Calculations on a surface Zr atom (bonded to 6 O, and to Se of the adsorbate; 0.8 Å below the adsorbate-free surface's top heavy atom; one of 2 alike) beside reacted H2Se (split into HSe (on Zr) and H (on O)) on bare, unpassivated (-111) surface of the monoclinic polymorph of ZrO2 (coverage 0.75 per nm²) with r²SCAN ΔSCF on r²SCAN+rVV10 geometries (remark: its lab check passed, but had no case like this; other products may be lower; less sure for a transition metal in a compound) yield a Zr 3d5/2 core-level shift with respect to the substrate line of -0.24 eV, a Zr 3d5/2 initial-state shift vs. the substrate line of -0.21 eV and a final-state contribution to the Zr 3d5/2 core-level shift relative to the substrate peak of -0.03 eV.